DFT results

* rhombohedral Mg₃Ni₈In (#160): r²SCAN formation energy per atom -0.14 eV per atom
* Ba5Ru2O9Cl2 (P63/mmc): r²SCAN formation energy per atom -2.41 eV per atom